Calculated properties

| Crystal | Space group | Case | Theory | Density of states N(E) averaged over approximately E_F ± 0.4 eV [states/eV per atom] |
|---|---|---|---|---|
| zirconium sulfocarbide MAX phase | - | substitutional boron impurity at the carbon site, site fraction 1/8 | LDA | 0.214 |
| Hf | Fm-3m | neutral Hf interstitial, 27-atom cell | PBEsol | 1.210 |